Computed values

According to HISS, the (112̄0) Cr₂TaNbC₄ surface (space group R3̄m) (6.1 Å thin film) has a calculated band gap of 0.00 eV.